Simulation summary

1. bare (111)-oriented aluminum surface, ordered monolayer of the amine C12H27N (R-NH2 → RNH2*, R = dodecyl), 4.15 molecules per nm², 2 per cell: optB88-vdW on rev-vdW-DF2 geometries (remark: this kind of calculation missed its lab check; such changes were mostly too negative; noisy by about 0.05 eV; a thicker slab binds a little more weakly; its size may be too small, as electrons may leak into the layer) work function change upon coating -2.48 eV
2. clean (110) facet of RuAl, ordered monolayer of the phosphonic acid C8H19O3P (R-PO(OH)2 → RPO3* + H2, R = octyl), 3.19 molecules per nm², 2 per cell: optB88-vdW on rev-vdW-DF2 geometries (remark: this kind of calculation missed its lab check; r2SCAN+rVV10's magnetism here may be an artefact; such changes were mostly too negative; noisy by about 0.05 eV; the molecules pull a cation off the surface, and may etch it) work function change upon coating -1.16 eV